Simulation summary

Q: What does r²SCAN give for hexagonal praseodymium trihydroxide?
A: The rms displacement along one axis at 0 K (Pr) is 0.033 Å, the rms displacement along one axis at 0 K (O) is 0.064 Å and the rms displacement along one axis at 0 K (H) is 0.159 Å.

Task: estimate the r²SCAN result for layered antiperovskite Li7O2Br3 (I4/mmm).
Answer: rms displacement along one axis at 0 K (Li) 0.095 Å, rms displacement along one axis at 0 K (O) 0.059 Å and rms displacement along one axis at 0 K (Br) 0.049 Å

Q: What does r2SCAN+U give for chromium(III) tetraphosphate (P2_1/c)?
A: The rms displacement along one axis at 0 K (Cr) is 0.036 Å, the rms displacement along one axis at 0 K (P) is 0.038 Å and the rms displacement along one axis at 0 K (O) is 0.057 Å.

Task: estimate the r²SCAN result for LiHoGe (P-62m).
Answer: rms displacement along one axis at 0 K (Li) 0.084 Å, rms displacement along one axis at 0 K (Ho) 0.034 Å and rms displacement along one axis at 0 K (Ge) 0.041 Å

Q: What does r2SCAN+U give for Cs2KMnF6 (I4/mmm)?
A: The rms displacement along one axis at 0 K (Cs) is 0.047 Å, the rms displacement along one axis at 0 K (K) is 0.055 Å, the rms displacement along one axis at 0 K (Mn) is 0.042 Å and the rms displacement along one axis at 0 K (F) is 0.074 Å.

Q: What does r2SCAN+rVV10 give for MgMn2Te4 (Fd-3m)?
A: The rms displacement along one axis at 0 K (Mg) is 0.062 Å, the rms displacement along one axis at 0 K (Mn) is 0.050 Å and the rms displacement along one axis at 0 K (Te) is 0.043 Å.

Q: What does r²SCAN give for Li2EuSiO4 (P3_121)?
A: The rms displacement along one axis at 0 K (Li) is 0.078 Å, the rms displacement along one axis at 0 K (Eu) is 0.034 Å, the rms displacement along one axis at 0 K (Si) is 0.041 Å and the rms displacement along one axis at 0 K (O) is 0.056 Å.

Task: estimate the r²SCAN result for SrCaZnAsP (Cmc2_1).
Answer: rms displacement along one axis at 0 K (Sr) 0.046 Å, rms displacement along one axis at 0 K (Ca) 0.050 Å, rms displacement along one axis at 0 K (Zn) 0.048 Å, rms displacement along one axis at 0 K (As) 0.043 Å and rms displacement along one axis at 0 K (P) 0.051 Å